Simulation summary

At the r²SCAN+D3(BJ) level, a 2D sheet of Ta2AgF12 [P-1] (1 monolayer) shows a mean distance to the nearest neighbour of 1.919 Å, a height between the outermost atoms of 7.763 Å, a lattice constant a of 5.013 Å and a lattice constant b of 5.465 Å.
According to EV93, a C atom occupying a N lattice site (site 5 of 6) in ScIn4GaN6 [Cm] (on 1 of 18 sublattice sites) has a net spin moment of the cell of 1 μB and a largest spin moment on one atom of 0.341 μB.
According to r²SCAN+D3(BJ)-ATM, Mg2ZnN2(110) [I4/mmm] (film thickness 13.3 Å) has an electron affinity of 3.3 eV.
At the r²SCAN+rVV10 level, a Cu atom occupying a Sn lattice site (site 2 of 5) in Sn7ZnO8 [Amm2] (on 1 of 14 sublattice sites) shows a net spin moment of the cell of 1 μB and a largest spin moment on one atom of 0.643 μB.
According to r²SCAN+SOC, Ag7Al [Fm-3m] (remark: doubtful) has a density of states within about 0.4 eV of the Fermi level of 0.233 states/eV per atom.
According to r2SCAN, a (11-20)-cut slab of SrAgCu (roughly 11 Å in thickness, outermost Ag sites occupied by Cd) has a theoretical band gap of 0.0 eV.
According to PBEsol, the (010) surface of Ca2Cu2Sn [C2/c] (11.2 Å film) has a work function of 3.3 eV.
At the PET-OMat-S (machine-learned potential) level, Fe2Ge8As3P5 [P1] shows a bulk modulus of 83 GPa.
At the vdW-DF3-opt2 level, Y2Ni6B [Fm-3m] shows a theoretical band gap of 0.0 eV.
According to PET-OMAD-S+D3(BJ) (machine-learned potential), Mg3SeS2 [Pm] has an energy of formation of -1.4 eV per atom.
According to r2SCAN, HfNbCS(11-20) [P-6m2] (film thickness 5.0 Å) has a work function of 3.6 eV.
According to PBEsol, a (100) film of SrB2C2 (about 8 Å thick ({110} on the underlying tetragonal axes), with P for the outermost B) has a mean distance to the nearest neighbour of 1.776 Å, a height between the outermost atoms of 7.353 Å and a distance from a replaced site to the nearest atom of the rest of the film of 1.696 Å.